First-principles data

With r2SCAN, we obtain for Zn<sub>2</sub>Rh<sub>3</sub>Mg (P4/mmm) a n(Rh 4d) per atom summed over filled states of 8.7, an occupied Rh 4d band center relative to the Fermi level of -1.83 eV, a n(Zn 3d) per atom summed over filled states of 10 and an occupied Zn 3d band center relative to the Fermi level of -6.67 eV.
Calculations on Ba2Si2O5(OH)2·H2O (Fdd2) with r2SCAN yield a n(Ba 5p) per atom summed over filled states of 5.9, a barycentre of the filled part of the Ba 5p band referenced to the valence band edge E<sub>v</sub> of -9.85 eV, a n(H 1s) per atom summed over filled states of 0.4, a barycentre of the filled part of the H 1s band referenced to the valence band edge E<sub>v</sub> of -6.10 eV, a n(Si 3p) per atom summed over filled states of 0.9 and a barycentre of the filled part of the Si 3p band referenced to the valence band edge E<sub>v</sub> of -3.73 eV.